DFT results

formula & space group & system & theory & result \\
\hline
La3GdO & Cmmm, orthorhombic & yttrium on the gadolinium site (YGd), sublattice concentration 1/6 & r2SCAN & density of states within about 0.4 eV of the Fermi energy 0.882 states/eV per atom; spin polarization around the Fermi energy -0.09 %; total spin moment m_s of the cell 7.427 Bohr magnetons; maximum atom-resolved spin moment 8.056 Bohr magnetons \\
Ir3Mo & P6_3/mmc, hexagonal & indium on the molybdenum site (InMo), 25% In-doped & HSE06 & density of states within about 0.4 eV of the Fermi energy 0.351 states/eV per atom \\
Au2CuIn2Sn & P-4m2 & Cd substituting for In (4-fold site), 1 in 8 & HISS & density of states within about 0.4 eV of the Fermi energy 0.297 states/eV per atom \\
TaWMo4Al2 & R-3m & Zr substituting for Ta, 1 in 4 & PBEsol & density of states within about 0.4 eV of the Fermi energy 0.938 states/eV per atom \\
AlFe2Ge & Pm-3m, cubic & - & OFR2 & density of states within about 0.4 eV of the Fermi energy 0.914 states/eV per atom \\
V5Ta5Si6 & Amm2, orthorhombic & neutral nitrogen interstitial (N_{i}), 32-atom host supercell & PBEsol & density of states within about 0.4 eV of the Fermi energy 0.625 states/eV per atom \\
SrAg2GaSn & Imm2 & neutral Ag-on-Ga antisite, 25-atom cell & HISS & density of states within about 0.4 eV of the Fermi energy 0.334 states/eV per atom \\
SnAg6Sb & P4/mmm, tetragonal & gallium on the tin site (GaSn), sublattice concentration 1/4 & LDA & density of states within about 0.4 eV of the Fermi energy 0.289 states/eV per atom \\
Ga9Cu2Ca3 & C2/m, monoclinic & neutral gallium monovacancy (VGa) (6-fold site), 28-atom host supercell & r2SCAN & density of states within about 0.4 eV of the Fermi energy 0.272 states/eV per atom \\
ordered ZrW0.5Mo1.5 & R-3m, rhombohedral & neutral zirconium monovacancy (VZr), 24-atom host supercell & HSE06 & density of states within about 0.4 eV of the Fermi energy 0.650 states/eV per atom \\
AlAu2Y3Mg3 & P-62m, hexagonal & neutral magnesium self-interstitial (Mg_{i}), 27-atom host supercell & vdW-DF3-opt2 & density of states within about 0.4 eV of the Fermi energy 0.557 states/eV per atom \\
CdI2-type ZrTe2 & - & gallium on the zirconium site (GaZr), 25% Ga-doped & LDA (VWN) & density of states within about 0.4 eV of the Fermi energy 0.455 states/eV per atom \\